DFT results

When SnGeSiO6 (P312, no. 149) is calculated with MACE-MPA-0 (machine-learned potential), the K0 is 212 GPa.

When K2SiAsP (Ima2, no. 46) is calculated with MACE-MPA-0+D3(BJ) (machine-learned potential), the K0 is 32 GPa.

When Zn2Si2P3Sb (C2) is calculated with HISS, the K0 is 87 GPa.

We ran GGA-PBEsol on Zr2TaGe2 (P4/mbm, no. 127) and found that its K0 is 159 GPa.

When Ca2MgHg3O6 (C2/m, no. 12) is calculated with MACE-MPA-0+D3(BJ) (machine-learned potential), the K0 is 79 GPa.

When RbNa2Au3Sb2 (R-3m, no. 166) is calculated with GGA-PBEsol, the K0 is 28 GPa.

We ran MACE-MPA-0 (machine-learned potential) on Hf2AsP (R-3m) and found that its K0 is 124 GPa.

We ran SevenNet-l3i5 (machine-learned potential) on TaNbWMo3 (P2_1/m, no. 11) and found that its K0 is 231 GPa.

When Mg6IrZn (I4/mmm) is calculated with PET-OMat-S (machine-learned potential), the K0 is 47 GPa.

When Ti4ZnGa11 (P4mm, no. 99) is calculated with HSE, the K0 is 111 GPa.

We ran PET-MAD-S 1.6 (machine-learned potential) on TaW3Mo8 (Immm, no. 71) and found that its K0 is 197 GPa.

We ran PET-OMat-S (machine-learned potential) on Hf2Zr4CoIn2 (Amm2, no. 38) and found that its K0 is 97 GPa.

When V2GeO6 (C2/m, no. 12) is calculated with GGA-PBEsol, the K0 is 136 GPa.

When Y2Ni6AlTl3 (C2/m) is calculated with PET-OMat-S (machine-learned potential), the K0 is 105 GPa.

We ran HSE on Y2SiGeO7 (P4_3, no. 78) and found that its K0 is 150 GPa.

We ran PET-OMat-S (machine-learned potential) on Ta3Nb4CN6 (P3m1, no. 156) and found that its K0 is 320 GPa.

We ran GGA-PBEsol on Cr3B2 (P4/mbm, no. 127) and found that its K0 is 321 GPa.

When Pt3Pd7 (C2/m, no. 12) is calculated with EAM (force field), the K0 is 247 GPa.

We ran GGA-PBEsol on Ag2RhAu (Cmmm, no. 65) and found that its K0 is 163 GPa.

We ran GGA-PBEsol on CdZn2S2Te (Imm2, no. 44) and found that its K0 is 61 GPa.

We ran MACE-MPA-0 (machine-learned potential) on KMnSbI6 (P312, no. 149) and found that its K0 is 10 GPa.

We ran PET-MAD-S 1.6 (machine-learned potential) on VMoP2 (P-3m1) and found that its K0 is 201 GPa.

We ran rVV10 on W2Mo3S10 (Cm) and found that its K0 is 58 GPa.

When Ag2CuInSe4 (I-42m) is calculated with PET-OMAD-S (machine-learned potential), the K0 is 52 GPa.